Simulation summary

formula  space group  case  theory  remark  result
gas-phase dissociative ionization e⁻ + MoCl2(OEt) → MoCl2⁺ + OEt + 2 e⁻  -  -  PBE0-D3(BJ)//ωB97X-D3(BJ)  not checked against measurements; a structure keeps a stray imaginary mode  thermochemical threshold energy at 0 K 12.37 eV
VSi₂  P6₂22  suspended (0001)-oriented film, 0.84 nm in thickness,, 4 atomic layers  DFT-r2SCAN  magnetic here, unlike the bulk, perhaps spuriously  largest atomic magnetic moment 1.39 μB; lowest atomic magnetic moment (negative if opposed to the largest) -0.02 μB; net sum of the atomic magnetic moments (per 12-atom cell) 3.04 μB
O interstitial in amorphous In-Ga-Zn-O (In:Ga:Zn = 2:3:1)  -  at a site where it rests at charge 0 as a peroxide ion, with O bonded to In at 2.12 Å, In at 2.19 Å, and O bonded to Ga at 2.00 Å, Ga at 2.03 Å  DFT-r2SCAN  a learned potential made the glass; not checked against measurements, and a related check on crystals missed; the RPA puts such levels lower in energy; one site in one model  transition level below conduction band (0/-2) 0.97 eV
hydrogenated amorphous silicon, with 10% H (modelled as H12Si108)  -  reaction Si-H + H2O → Si-OH + H2 of one molecule with one Si-H bond, at one 1.5 Å bond picked for a low product, with the attacked Si bonded to 1 H and 3 Si, and the leaving H to 1 Si  r2SCAN on r2SCAN+rVV10 geometries  the same calculation in r2SCAN+rVV10 missed its lab check on reaction energies; a learned potential made the glass; some cells of the glass have a lower form  reaction energy (from the free gas and the empty glass, with the by-product removed to the gas, negative if favourable) -0.62 eV